Simulation summary

According to HSE, an O vacancy with added 2 H near the interface of SiO2 on relaxed Si0.25Ge0.75(001) (z = 0.0 Å into amorphous SiO2, with z = 0 at interface 1) (remark: one site in one model; one charge is only metastable; the passivant doesn't stay bonded at the defect; this method missed its lab check) has a transition level above valence band of Si0.25Ge0.75 (+2/+1) of -0.04 eV, a transition level above valence band of Si0.25Ge0.75 (+2/0) of -1.54 eV and a transition level above valence band of Si0.25Ge0.75 (+1/0) of -3.05 eV.